DFT results

[r2SCAN on HSE06 geometries] HfZrO4 (space group Pc), Y replacing Hf (Y_{Hf}), polar orthorhombic phase, Hf and Zr in alternate (001) planes, charge 0, spin 1/2, about C1 symmetry, nucleus: O with 2 Hf at 2.13 to 2.21 Å, 1 Zr at 2.29 Å and 1 O at 2.36 Å, with the most spin (remark: a lower, rearranged state exists; the defect's images may have set the spin's place): oxygen-17 quadrupole coupling constant (QCC) = -8.35 MHz, site spin magnetisation (Voronoi-cell integration) = 0.546 electrons
[r2SCAN on HSE06 geometries] HfO2 (space group Pca21), Sc on Hf's site next to Ta on Hf's site, charge -1, spin 1/2, about C1 symmetry, nucleus: O with 1 Ta at 2.13 Å and 3 Hf at 2.13 to 2.24 Å, 2.13 Å from the atom with the most spin (remark: the electron may be partly the host's own): oxygen-17 quadrupole coupling constant (QCC) = 0.93 MHz, site spin magnetisation (Voronoi-cell integration) = 0.039 electrons
[r2SCAN on HSE06 geometries] α-Al2O3 (space group R-3c), Ag in an interstitial position (Ag_{i}), charge +2, spin 1/2, about Ci symmetry, nucleus: O with 4 Al at 1.89 to 2.13 Å and 1 Ag at 2.18 Å, 2.18 Å from the atom with the most spin, mean of 2 alike: oxygen-17 quadrupole coupling constant (QCC) = 1.98 MHz, site spin magnetisation (Voronoi-cell integration) = -0.008 electrons
[r2SCAN on HSE06 geometries] low quartz (SiO2), Ga-K pair (Ga_{Si}–K_{i}), charge +1, spin 1/2, about C1 symmetry, nucleus: O with 1 Si at 1.62 Å, 1 Ga at 1.81 Å and 1 K at 2.77 Å, 2.47 Å from the atom with the most spin (remark: HSE06, which gave the structure, may spread the hole too far; the sign means little, as η is near 1): oxygen-17 quadrupole coupling constant (QCC) = 4.65 MHz